Calculated properties

WNiCu2 [P4mm] by HSE06 → density of states within about 0.2 eV of the Fermi level 0.506 states/eV per atom, mean Fermi velocity 5.072 10⁵ m/s, shear modulus (Hill average) 73.14 GPa, Young's modulus (Hill average) 194.3 GPa, elastic constant C11 360.1 GPa, elastic constant C12 103.5 GPa
Fe5Ga [Cmmm], +0.8% biaxial strain in the (001) plane by MS-PBEl → density of states within about 0.2 eV of the Fermi level 0.581 states/eV per atom, spin polarisation near the Fermi level -19.02 %, largest spin moment on one atom 2.593 μB
HfZr3C [Pm-3m] by LDA → density of states within about 0.2 eV of the Fermi level 1.163 states/eV per atom
NbNiPt [C2/c] by LDA → density of states within about 0.2 eV of the Fermi level 0.713 states/eV per atom
NbNiGe [P4/nmm], on the lattice of ZrNiGe by PBEsol → density of states within about 0.2 eV of the Fermi level 0.885 states/eV per atom, Drude plasma energy (mean over directions) 3.255 eV, Drude plasma energy (in the basal plane) 3.267 eV, Drude plasma energy (along c) 3.230 eV, resistivity times mean free path, ρλ (mean over directions) 13.08 10⁻¹⁶ Ω m², resistivity times mean free path, ρλ (in the basal plane) 12.83 10⁻¹⁶ Ω m²
Sr2Ir2GaSi [P4mm], on the lattice of Sr2Ir2GaGe by vdW-DF3-opt1 → density of states within about 0.2 eV of the Fermi level 0.494 states/eV per atom
MgPtAl5 [P4/mmm] by PBEsol → density of states within about 0.2 eV of the Fermi level 0.353 states/eV per atom
SnSiC [P-3m1], +3% uniaxial strain along [1-100] by SOGGA → density of states within about 0.2 eV of the Fermi level 0.142 states/eV per atom, energy relative to the unstrained cell 7.957 meV/atom, uniaxial stress, positive in tension 4.893 GPa
Na2AgSn [F-43m] by PBEsol → density of states within about 0.2 eV of the Fermi level 0.387 states/eV per atom, mean Fermi velocity 7.074 10⁵ m/s, shear modulus (Hill average) 16.18 GPa, Young's modulus (Hill average) 42.30 GPa, elastic constant C11 48.66 GPa, elastic constant C12 30.48 GPa
TiMoS2Te2 [P3m1], +3% shear strain between [11-20] and [0001] by r2SCAN+rVV10 → density of states within about 0.2 eV of the Fermi level 0.250 states/eV per atom
Hf3In [Pm-3n] by LDA → density of states within about 0.2 eV of the Fermi level 0.864 states/eV per atom
FeMn [Pm-3m] by rSCAN → density of states within about 0.2 eV of the Fermi level 0.989 states/eV per atom, mean Fermi velocity 3.530 10⁵ m/s, spin polarisation near the Fermi level -79.50 %, largest spin moment on one atom 3.361 μB
Mn2CoSn [F-43m], -2% biaxial strain in the (111) plane by PBEsol+SOC → density of states within about 0.2 eV of the Fermi level 1.302 states/eV per atom, largest orbital moment on one atom, in size 0.067 μB
PtNi2Al3 [P4/mmm] by PBEsol → density of states within about 0.2 eV of the Fermi level 0.387 states/eV per atom, Drude plasma energy (mean over directions) 6.586 eV, Drude plasma energy (in the basal plane) 6.739 eV, Drude plasma energy (along c) 6.268 eV, resistivity times mean free path, ρλ (mean over directions) 8.514 10⁻¹⁶ Ω m², resistivity times mean free path, ρλ (in the basal plane) 7.980 10⁻¹⁶ Ω m²
HfIr2B2 [I4/mmm] by PBEsol → density of states within about 0.2 eV of the Fermi level 0.256 states/eV per atom, shear modulus (Hill average) 157.5 GPa, Young's modulus (Hill average) 400.1 GPa, elastic constant C11 456.1 GPa, elastic constant C12 237.5 GPa, elastic constant C13 187.3 GPa
ScPtGa [P-6m2] by HSEsol+SOC → density of states within about 0.2 eV of the Fermi level 0.433 states/eV per atom, mean Fermi velocity 5.183 10⁵ m/s
SrAg5 [F-43m], at 2 GPa by HSE06 (remark: doubtful) → density of states within about 0.2 eV of the Fermi level 0.403 states/eV per atom
Ru2Pt3 [R-3m], +1.6% biaxial strain in the (0001) plane by LDA → density of states within about 0.2 eV of the Fermi level 1.133 states/eV per atom
BaZn3Si [R3m], on the lattice of BaAu3Si by HSE12s (remark: doubtful) → density of states within about 0.2 eV of the Fermi level 0.507 states/eV per atom
Rh2IrSb [I4/mmm], on the lattice of Rh2CoSb by TASK → density of states within about 0.2 eV of the Fermi level 1.302 states/eV per atom, mean Fermi velocity 2.419 10⁵ m/s
TaMoSe3Te [P3m1] by optB88-vdW → density of states within about 0.2 eV of the Fermi level 0.491 states/eV per atom
ScPd2Ga2 [P-3m1] by PBEsol → density of states within about 0.2 eV of the Fermi level 0.323 states/eV per atom, shear modulus (Hill average) 31.38 GPa, Young's modulus (Hill average) 86.56 GPa, elastic constant C11 171.8 GPa, elastic constant C12 74.15 GPa, elastic constant C13 87.39 GPa
YB2C2 [I4/mcm] by rev-vdW-DF2 → density of states within about 0.2 eV of the Fermi level 0.169 states/eV per atom
BaCrNiAs2 [I-4m2], at 16 GPa by vdW-DF-cx → density of states within about 0.2 eV of the Fermi level 0.533 states/eV per atom, spin polarisation near the Fermi level 22.03 %, largest spin moment on one atom 1.907 μB